Computed values

When an O atom (neighbours Ga at 1.89 Å (which has 4 O), Zn at 2.01 Å (4 O), Zn at 2.11 Å (4 O), In at 2.17 Å (5 O); 2.4 Å from the defect) at an O vacancy holding one H (charge +1; as H on metal; the missing O was bonded to 2 In and 1 Zn; nearest metals In at 2.1 Å, In at 2.1 Å, Zn at 2.3 Å, Ga at 2.9 Å and Zn at 3.1 Å) in amorphous InGaZnO4 (a-InGaZnO4) is calculated with LAK on r2SCAN geometries (remark: such values missed their lab check; a learned potential made the glass; the structure isn't a minimum in HSE06), the electric quadrupole coupling constant C_Q of the O-17 nucleus is -1.44 MHz and the η (EFG) is 0.74.